PBEsol predicts that Mo4AlGeC2 (P-6m2) has a D(E) averaged from about 0.4 eV below to about 0.4 eV above EF of 0.590 states/eV per atom.

HSE06 predicts that Ag2GaGeTe4 (I-4, No. 82) has a D(E) averaged from about 0.4 eV below to about 0.4 eV above EF of 0.303 states/eV per atom.

HSE06 gives a neutral Si vacancy defect (site 3 of 4) in Si7C5Ge2 (Imm2, No. 44) (calculated in a cell of 28 atoms) a D(E) averaged from about 0.4 eV below to about 0.4 eV above EF of 0.123 states/eV per atom.

r2SCAN gives Ag substituting for Pd (next to 12 Cu) in Pd3Cu7 (P-1, No. 2) (substituted fraction x = 1/9) a D(E) averaged from about 0.4 eV below to about 0.4 eV above EF of 0.314 states/eV per atom.

PBEsol gives Ge substituting for Sn in Ba2Au7Sn (P-4m2) (1 in 4) (remark: doubtful: it relaxed to a cell whose proportions differ from the given one's by over 8%) a D(E) averaged from about 0.4 eV below to about 0.4 eV above EF of 0.365 states/eV per atom.

optB88-vdW predicts that Zn substituting for Co in filled skutterudite Co4SnSb12 (substituted fraction x = 1/8) has a D(E) averaged from about 0.4 eV below to about 0.4 eV above EF of 0.468 states/eV per atom.

HSE06 predicts that Co substituting for Ni (site 4 of 6) in Mn4FeNi15 (P4/mmm, No. 123) (dopant: Co, 6.67%) (remark: doubtful: the cell isn't fully relaxed) has a D(E) averaged from about 0.4 eV below to about 0.4 eV above EF of 0.237 states/eV per atom, a degree of spin polarisation around EF of -3.07 %, a total magnetization of the cell of 31.29 Bohr magnetons and a largest atomic spin magnetic moment of 3.974 Bohr magnetons.

PBEsol predicts that Zn substituting for Pt (site 3 of 4) in Nb2Pt9Al (P4/mmm) (1 in 18) has a D(E) averaged from about 0.4 eV below to about 0.4 eV above EF of 0.763 states/eV per atom.

HSE06 gives Ta2TiC3 (Pmmm, No. 47) a D(E) averaged from about 0.4 eV below to about 0.4 eV above EF of 0.260 states/eV per atom.

mBEEF gives Pb substituting for Mo in tetragonal MoGe2 (dopant: Pb, 11.1%) a D(E) averaged from about 0.4 eV below to about 0.4 eV above EF of 0.312 states/eV per atom.

LDA gives a neutral N interstitial defect in Zr4AlAs (P4/mcc, No. 124) (calculated in a cell of 24 atoms) a D(E) averaged from about 0.4 eV below to about 0.4 eV above EF of 0.697 states/eV per atom.

r2SCAN predicts that a neutral N vacancy defect (site 3 of 4) in TaW3N4 (Pmm2, No. 25) (calculated in a cell of 32 atoms) has a D(E) averaged from about 0.4 eV below to about 0.4 eV above EF of 0.403 states/eV per atom.